Computed values

- A-type lanthana, Si<sub>La</sub>-O<sub>i</sub>, charge +2, spin 1/2, about Cs symmetry, nucleus: La with 7 O at 2.34 to 2.77 Å, 4.77 Å from the atom with the most spin: DD-PBE0 on HSE06 geometries Voronoi spin population of the atom 0.001 electrons
- Al<sub>3</sub>Ni<sub>2</sub> (#164), freestanding 1 nm (11-20) film, number of atomic layers: 5, T: 300 K, transport axis: [0001]: PBEsol on rescaled r2SCAN geometries (remark: not checked against measurements) ballistic-limit G/W 7.42 G₀/nm, ballistic electrical conductance divided by cross-section area 0.575 ×10¹⁵ S/m², ballistic conductance per unit area normalised by its bulk value 1.24, (σ/τ)/(σ/τ)_bulk at equal constant τ 0.962
- bare Ir(111), band of the twist of CH2 bonded to C and Ir (mixed with the wag of CH2 bonded to C and Ir; wag of CH2 bonded to two C; one mode per cell) at the reacting site after the step Ru(EtCp)2 → C14H17Ru* + H* (Ru(EtCp)2 dissociates at a C-H bond of an ethyl's CH3), 1.0 nm² cell: DFT-PBEsol (remark: such values missed their lab check in r2SCAN+rVV10; the product may have lower forms) harmonic wavenumber 1081 1/cm
- gas-phase reaction AlMe2(SiCl3) → AlMe2 + SiCl3: a collision-limit estimate on PBE0-D3(BJ) (remark: not checked against measurements) upper limit of log10 k∞ (k∞ in s⁻¹) at 200 °C -14.3, upper limit of log10 k∞ (k∞ in s⁻¹) at 300 °C -8.5, upper limit of log10 k∞ (k∞ in s⁻¹) at 400 °C -4.5
- amorphous oxide of Ga and Zn in the atomic ratio 5:1, Ga atom (bonded to 5 O at 1.89 to 2.01 Å), pristine, quenched model 4: r2SCAN with semicore states (remark: such values missed their lab check; a learned potential made the glass) ⁷¹Ga quadrupole coupling constant (C_Q) -17.6 MHz
- HfO<sub>2</sub> (hafnia), O PKA, monoclinic baddeleyite, a < b < c, β = 99°, PKA coordinated by 3 Hf, 192-atom supercell at 0 K, recoil direction about 3° from [100] and 34° from the direction to a bonded neighbor, impact parameter 1.1 Å to the O atom 2.8 Å ahead: r2SCAN molecular dynamics highest kinetic energy reached by any atom except the primary knock-on atom after a recoil of 11.9 eV 1.6 eV, highest kinetic energy reached by any atom except the primary knock-on atom after a recoil of 14.3 eV 1.7 eV, highest kinetic energy reached by any atom except the primary knock-on atom after a recoil of 17.2 eV 1.6 eV, highest kinetic energy reached by any atom except the primary knock-on atom after a recoil of 20.6 eV 1.6 eV, highest kinetic energy reached by any atom except the primary knock-on atom after a recoil of 24.8 eV 3.3 eV, highest kinetic energy reached by any atom except the primary knock-on atom after a recoil of 27.1 eV 4.0 eV
- zinc-blende ZnS (#216), P<sub>S</sub> defect, total magnetic moment 0 μB for q = +1 and 1 μB for q = 0: DD-r2SCAN configuration-coordinate difference ΔQ between the q = +1 and q = 0 equilibrium geometries 10.21 amu^½ Å, largest atomic displacement between the +1 and 0 charge states 0.84 Å
- GaN (P63mc) at a doping level of 1.2×10²¹ cm⁻³ (2.78% substitution of Ga by Ti), dopants neutral and periodically arranged, cell fixed at undoped r2SCAN, Wyckoff site symmetry m, no SOC: LAK on r2SCAN geometries (remark: not checked against measurements; another form is close in energy, and other methods may prefer it; dopant states pin the Fermi level, so the carrier count is an estimate) electron–dopant scattering potential (rms matrix element × cell volume) for states 0.61 Å⁻¹ apart and 1.21 eV from the band edge 35 eV Å³
- third transition state (TS3) in the aqueous cleavage of the Zr-O bond of Zr(OH)<sub>3</sub>-OZr(OH)<sub>3</sub>, a cluster model of ZrO<sub>2</sub>, by F⁻, 2 further explicit waters, etchant at 1 mol/L, a path on which the metal first binds the new group; at this point: Zr-O breaks: B3LYP-D4/C-PCM r(Zr–O_leaving) 3.314 Å, magnitude of the imaginary vibrational frequency 75 1/cm
- Si (silicon), S<sub>Si</sub>-N<sub>i</sub>, charge 0, spin 1/2, about Cs symmetry, nucleus: Si with 1 S at 2.34 Å and 3 Si at 2.34 to 2.36 Å, with the most spin, mean of 2 alike: r2SCAN on HSE06 geometries (remark: the cell is far too small for this state) Voronoi spin population of the atom 0.087 electrons
- Mg at the Σ11 (332)[1-10] symmetric tilt grain boundary in fcc Cu, one solute atom per 1.20 nm²: DFT-r2SCAN (remark: not checked against measurements) solute energy at the most stable free-surface site on either side of the fracture, relative to substitutional solution in bulk Cu (negative = segregates) -0.75 eV
- ordered Hf<sub>0.5</sub>Zr<sub>0.5</sub>O<sub>2</sub> (#7), Y<sub>Zr</sub>-Y<sub>Zr</sub>, polar orthorhombic phase, Hf and Zr in alternate (001) planes, charge -1, spin 1/2, about C1 symmetry, nucleus: Y with 7 O at 2.16 to 2.35 Å, part of the defect, 4.43 Å from the atom with the most spin: DFT-HSE06 (remark: this charge is never the stable one) Voronoi spin population of the atom 0.000 electrons
- bare 4H-SiC(11-20), Si atom (in C2H6ClSi; bonded to 2 C and Cl, and to C of the surface) of reacted SiMe3Cl (split into C2H6ClSi (on C and Si) and CH3 (on Si)), areal coverage of 0.93 per square nanometer: r2SCAN ΔSCF on r2SCAN+rVV10 geometries (remark: its lab check passed, but had no case like this; other products may be lower) Si 2p3/2 BE (vs. E<sub>vac</sub> of the adsorbate-free surface, one-point calibration to experiment) 107.06 eV, Si 2p3/2 core-level shift with respect to the substrate line 1.53 eV, initial-state component of the Si 2p3/2 binding energy shift with respect to the substrate line 0.99 eV, Si 2p3/2 core-level shift from the substrate line (final-state part only) 0.54 eV
- amorphous oxide of In and Ga in the atomic ratio 1:2, In atom (neighbours O at 2.06, 2.12, 2.14, 2.21 and 2.29 Å; nearest metal In at 3.12 Å; 2.2 Å from the defect) at an O vacancy (charge +2; the missing O was bonded to 2 In and 1 Ga; nearest metals In at 2.2 Å, In at 2.3 Å, Ga at 2.8 Å, Ga at 3.3 Å and Ga at 3.5 Å): DFT-r2SCAN (remark: not checked against measurements; a learned potential made the glass; includes a lasting rearrangement of the glass; without the cell's charged background, about 0.2 eV higher per unit of positive charge; with the core hole its sign may differ) initial-state In 1s core-level binding energy shift relative to the In average in the defect-free film 0.69 eV, defect-induced initial-state shift in the In 1s binding energy of the same atom 0.72 eV
- clean Ru(0001) surface, band of the symmetric Ru-C stretch of CH2 bonded to C and three Ru (mixed with the skeletal bend at Ru bonded to C and 9 Ru; one mode per cell) at the reacting site before the step Et* → CH2=CH2* + H* (earlier: Et is adsorbed alone), 1.0 nm² surface cell: rev-vdW-DF2 (remark: not checked against measurements) surface-normal component of the infrared intensity per cell 0.2 km/mol
- (0001)-oriented beta-Si<sub>3</sub>N<sub>4</sub> with surface concentrations of 6.0 NH<sub>2</sub>/nm2 and 6.0 NH/nm2, reaction N-H* + AlH3(NMe3) → N-AlH2(NMe3)* + H2 (first ligand exchange), cell area 1.50 nm²: HSE06-D3(BJ)//r2SCAN+rVV10 with a ωB97M-V cluster correction (remark: r2SCAN+rVV10 missed its lab check on barriers) E<sub>act</sub> (adsorbed reactants → TS) 1.23 eV, barrier height measured from the separated reactants 0.35 eV, reverse barrier height measured from the adsorbed product state 1.55 eV
- C_O-H complex near the a-HfO<sub>2</sub>/a-InGaZnO<sub>4</sub> interface, distance from interface 1 into the amorphous InGaZnO<sub>4</sub>: 0.9 Å: DFT-HSE06 (remark: one site in one model; the passivant doesn't stay bonded at the defect; its depth differs with its charge) spin-only total magnetic moment of the supercell, charge state +7 0.00 μ_B
- Pca2₁ Hf<sub>0.25</sub>Zr<sub>0.75</sub>O<sub>2</sub> with 6.25% Ca on cation sites, compensated by vacancies on 3.12% of O sites, mechanically free, single Zr<sub>23</sub>Hf<sub>7</sub>Ca<sub>2</sub>O<sub>62</sub> SQS, monodomain, long axis as 1, polarization as 3, sign of P taken from the fluorite reference: DFT-HSE06 (remark: not checked against measurements) 33 component of the piezoelectric stress tensor e -0.96 C/m2, 31 component of the piezoelectric stress tensor e -1.26 C/m2, 32 component of the piezoelectric stress tensor e -1.56 C/m2, 15 component of the piezoelectric stress tensor e -0.24 C/m2, 24 component of the piezoelectric stress tensor e 0.52 C/m2
- Si<sub>4</sub>O<sub>5</sub>N<sub>2</sub> on (001) silicon, Si dangling bond (backed by three Si, a centre of the Pb family) with B in place of the Si near the interface, at a depth of 0.9 Å in the Si from interface 1: DFT-r2SCAN (remark: one site in one model; the same calculation in HSE06 missed its lab check) trap energy E<sub>T</sub> − E<sub>V</sub> for the 0/-1 transition, referenced to the Si valence band 0.42 eV
- F-covered α-cristobalite SiO<sub>2</sub>(101), 4.9 F per nm², ligand transfer F* + Htfac → tfac* + HF (tfac = trifluoroacetylacetonate), which hands tfac to a top Si atom (originally bonded to 3 O and 1 F), 1.63 nm² supercell: RPBE//r2SCAN+rVV10 (remark: not checked against measurements; the product has a lower form) energy of reaction between the separated reactants and the separated products 1.54 eV, desorption energy of the volatile product -0.27 eV
- amorphous oxide of Ga and Zn in the atomic ratio 2:1, Ga atom (bonded to 4 O; 3.50 Å from the defect) at an O vacancy with one H 3.5 Å away (charge -1; as H on metal; the missing O was bonded to 2 Ga and 1 Zn; the metals nearest to the vacant site are Ga at 1.3 Å, Ga at 1.8 Å, Zn at 2.1 Å, Ga at 3.2 Å and Ga at 3.5 Å): DFT-r2SCAN (remark: such values missed their lab check; a learned potential made the glass; metals trap two of the electrons) ⁷¹Ga quadrupole coupling constant (C_Q) -14.6 MHz, η<sub>Q</sub> 0.81
- GaN (gallium(III) nitride), As<sub>N</sub>-Mn<sub>Ga</sub>, charge -1, spin 5/2, about C3v symmetry, nucleus: Ga with 3 N at 1.94 to 1.95 Å and 1 As at 2.25 Å, 3.84 Å from the atom with the most spin, mean of 3 alike: DD-PBE0 on HSE06 geometries ⁶⁹Ga quadrupole coupling constant -4.71 MHz, Voronoi spin population of the atom 0.016 electrons
- α-aluminum oxide, C<sub>Al</sub>-Ga<sub>Al</sub>, charge 0, spin 1/2, about C1 symmetry, nucleus: O with 1 C at 1.38 Å, 2 Al at 1.95 to 2.15 Å and 1 Ga at 2.23 Å, 1.38 Å from the atom with the most spin: PBEsol on HSE06 geometries (remark: this charge is never the stable one) ¹⁷O hyperfine coupling (A<sub>xx</sub> + A<sub>yy</sub> + A<sub>zz</sub>)/3 -11.4 MHz, ¹⁷O anisotropic HFCC A<sub>aniso</sub> (A∥ = A<sub>iso</sub> + 2A_aniso) -13.1 MHz, nuclear quadrupole coupling constant of ¹⁷O -8.48 MHz, Voronoi spin population of the atom 0.074 electrons
- single Zn atom on suspended single-layer 1T-TiS<sub>2</sub> with one V_S in the top face: rev-vdW-DF2 on r2SCAN+rVV10 geometries (remark: not checked against measurements; assumes that the spin changes freely) energy barrier for penetration through the sheet from above, measured from the landing site 1.84 eV, E<sub>b</sub>(bottom→top) through the sheet, referenced to the landing site 1.28 eV
- gaseous ScCp2Br, name: bromobis(cyclopentadienyl)scandium: binary-encounter-Bethe (BEB) theory on Hartree-Fock orbitals with an ωB97M-V threshold (remark: not checked against measurements) electron-impact TICS at 10 eV 0.550 Å², electron-impact TICS at 12 eV 2.57 Å², electron-impact TICS at 15 eV 5.74 Å², electron-impact TICS at 20 eV 11.7 Å², electron-impact TICS at 30 eV 20.3 Å², electron-impact TICS at 50 eV 27.1 Å²
- TiN(111) terminated by a full O layer in the next N positions, with H bound to one O in three, band of the antisymmetric Ti-O stretch of O bonded to three Ti (16 modes per cell), 0.9 nm² surface cell: r2SCAN+rVV10 (remark: an idealized termination) average length of the bonds undergoing the stretching vibration 1.970 Å, bond-parallel Cartesian force constant k<sub>∥</sub> between the two bonded atoms 4.7 eV/Å²
- ZnInGaO<sub>4</sub> (indium gallium zinc oxide) (#160), Fe<sub>Zn</sub> defect, ordered cell, defect charge +2, 2S = 4: HSE06 (partly with r2SCAN force constants) + T-matrix (remark: not checked against measurements; the defect's scattering is probably a little low; a charged defect's resonance can depend on the cell's size; leaves out scattering by the defect's spin or reorientation; the real, disordered material conducts heat much less well) minimum resonant phonon-scattering frequency, sharp or broad, from the phase shifts δ(ω) 2.5 THz
- amorphous oxide of In and Zn in the atomic ratio 1:3, O atom (bonded to 1 In and 3 Zn; 2.78 Å from the defect) at an O vacancy holding one H (charge -1; as H on metal; the missing O was bonded to 1 In and 3 Zn; nearest metals Zn at 1.5 Å, Zn at 1.9 Å, In at 2.2 Å, Zn at 2.7 Å and Zn at 2.9 Å): DFT-r2SCAN (remark: not checked against measurements; a learned potential made the glass; it may ionize in a larger cell; metals trap two of the electrons, and in HSE06 such forms are almost never as stable as charge +1; without the cell's charged background, about 0.2 eV higher per unit of positive charge; with the core hole its sign may differ) initial-state O 1s core-level binding energy shift relative to the O average in the defect-free film 0.04 eV, defect-induced initial-state shift in the O 1s binding energy of the same atom -0.44 eV
- HCO adsorbed on Mo(321) already carrying 1.2 C<sub>6</sub>H<sub>6</sub> adsorbates per square nanometre, supercell area of 1.67 nm²: r2SCAN+rVV10//rev-vdW-DF2 (remark: the same calculation in rev-vdW-DF2 missed its lab check on clean surfaces) formation energy w.r.t. CH<sub>4</sub>(g) + H<sub>2</sub>O(g) + H<sub>2</sub>(g) 0.22 eV
- Pca2₁ Hf<sub>0.25</sub>Zr<sub>0.75</sub>O<sub>2</sub> with 6.25% Al on cation sites, compensated by vacancies on 1.56% of O sites, mechanically free, single Zr<sub>23</sub>Hf<sub>7</sub>Al<sub>2</sub>O<sub>63</sub> SQS, monodomain, long axis as 1, polarization as 3, sign of P taken from the fluorite reference: DFT-r2SCAN (remark: not checked against measurements) 31 component of the piezoelectric stress tensor e -1.54 C/m2, 32 component of the piezoelectric stress tensor e -1.66 C/m2, 15 component of the piezoelectric stress tensor e -0.22 C/m2, 24 component of the piezoelectric stress tensor e 1.03 C/m2
- amorphous In-Zn oxide (In:Zn = 1:2), O atom (bonded to 2 In and 2 Zn; 3.81 Å from the defect) at interstitial H (charge -1; as H on metal; nearest metals Zn at 1.6 Å, In at 1.9 Å, Zn at 2.1 Å, Zn at 2.6 Å and Zn at 3.2 Å): DFT-r2SCAN (remark: such values missed their lab check; a learned potential made the glass; usually not the lowest form at this charge) NQCC C_Q for ¹⁷O -2.39 MHz, η<sub>Q</sub> 0.44
- MoC (molybdenum monocarbide) (#187), fluorine trapped by the molybdenum vacancy, F at Mo vacancy, 5 Mo and 4 C neighbours, host C displaced off lattice sites, vacancy formation included, F from HF releasing H<sub>2</sub>, elemental Mo reference: PBEsol on rescaled r2SCAN geometries (remark: not checked against measurements) E<sub>sol</sub> (no ZPE) 7.48 eV, zero-point-corrected dissolution energy (zero-point term from r²SCAN) 7.43 eV